First-principles data

Task: estimate the PBE+D3(BJ) result for InTe in P63/mmc (+1.5% uniaxial strain along [11-20], other dimensions held).
Answer: lowest optical-branch frequency at the BZ center (negative for an imaginary mode) 16.00 cm^-1

Task: estimate the PBE result for Pb3SSe2 in No. 71 (+2.4% equibiaxial strain in (001), other strain components zero).
Answer: lowest optical-branch frequency at the BZ center (negative for an imaginary mode) -69.92 cm^-1

Q: What does MACE-MPA-0 (machine-learned potential) give for MnFePtNi in No. 99 (remark: not the ground state)?
A: The lowest optical-branch frequency at the BZ center (negative for an imaginary mode) is 129.9 cm^-1.

Q: What does PBE give for CdHg2ZnTe4 in Pmm2?
A: The lowest optical-branch frequency at the BZ center (negative for an imaginary mode) is 22.91 cm^-1.

Q: What does PBE+D3 give for CsAgF2 in No. 123?
A: The lowest optical-branch frequency at the BZ center (negative for an imaginary mode) is -132.5 cm^-1.

Q: What does PBE give for spinel ZnCr2S4 in Fd-3m?
A: The lowest optical-branch frequency at the BZ center (negative for an imaginary mode) is 123.1 cm^-1.

Task: estimate the PET-OMat-S (machine-learned potential) result for ordered PdGe0.375Si0.625 in No. 8.
Answer: lowest optical-branch frequency at the BZ center (negative for an imaginary mode) 68.47 cm^-1

Q: What does r2SCAN+D3(BJ) give for ordered In0.5Ga0.5Se in No. 160 (under uniaxial strain of +1.5% in the [1-100] direction)?
A: The lowest optical-branch frequency at the BZ center (negative for an imaginary mode) is 47.59 cm^-1.